Simulation summary

Ta2ReSn [P4/nmm]
functional: r2SCAN meta-GGA
magnetic moment per atom: 0.00 Bohr magnetons per atom

Tl6HgMoP8O16F16 [C2/m]
functional: r²SCAN+rVV10
remark: the magnetic order is undecided
magnetic moment per atom: 0.08 Bohr magnetons per atom

Mg3NiTi4N8 [P-4m2]
functional: r2SCAN meta-GGA
magnetic moment per atom: 0.00 Bohr magnetons per atom

PKU-5 (Al4B6O15)
functional: r²SCAN+rVV10
magnetic moment per atom: 0.00 Bohr magnetons per atom